formula, space group, system, theory, mean atomic volume [Å³ per atom]
tetragonal NbTiSr₂O₆, "P4/mmm, tetragonal", -1% biaxial strain in the (001) plane, PET-OMat-S (machine-learned potential), 12.8
orthorhombic ordered Sn₀.₅Si₀.₅O₂, "Pmmm, orthorhombic", -, rigid-ion Morse (force field), 10.2